Calculated properties

We ran DD-PBE0 on HSE06 geometries on a pair made of Cl on the C site and a N interstitial defect in 4H-SiC (4H polytype, charge -1, spin 1/2, on the hexagonal site of C, about Cs symmetry, nucleus: C with 4 Si at 1.83 to 1.90 Å, 1.9 Å from the atom with the most spin, mean of 3 alike) and found that its isotropic ¹³C hyperfine coupling a is 51.8 MHz, its axial ¹³C hyperfine coupling b (A∥ = a + 2b) is 4.49 MHz and its net spin on the atom (in its Voronoi cell) is 0.056 electrons.